DFT results

## Au3SnP7 (P21/m)
r2SCAN shifted to the HSE06 gap results
refractive index extrapolated to infinite wavelength: 4.18
high-frequency dielectric constant: 17.5
index of refraction at 589 nm: 4.89
long-wavelength birefringence: 0.276
optical anisotropy Δn (589 nm): 0.844
photon energy at which the direct absorption coefficient reaches 1 μm⁻¹: 1.06 eV